{"formula": "SrCaPbSnO6", "sg": "Cm", "xc": "PBE", "remark": "doubtful: the cell and its end members may not have kept one structure", "excess enthalpy over a mechanical mixture of C2/m Sr2PbSnO6 and C2/m Ca2PbSnO6 [meV/atom]": 3.688}